C14 ZrOs₂ (10-10), top layer Zr₂Os, then 2 Os / r²SCAN / WF 3.94 eV
DyZn₁₂ (1 0 1) (I4/mmm), top layer a half-occupied layer of Zn, then DyZn₄ / r²SCAN / WF 4.06 eV
La₂NiRhZn₄ (1 0 0) (Amm2), top layer Zn, then LaNi / r²SCAN / WF 3.96 eV
Ba3Bi2O7 (I4/mmm), (103) surface, ending in half a plane of O over Ba / r²SCAN / WF 2.55 eV
ZrNiGa2 (I4mm), (110) surface, ending in half a plane of Ni2Ga4 over Zr / r²SCAN / WF 4.34 eV
VCrMnAl (1 0 0) (F-43m), top layer VAl, then CrMn / r²SCAN / WF 3.47 eV
Co₂HfGa (1 0 0) (Fm-3m), top layer 2 Co, then HfGa / r²SCAN / WF 4.30 eV
L12 Pd3Sn (Pm-3m), (110) surface, ending in half a plane of PdSn over 2 Pd / r²SCAN / WF 4.60 eV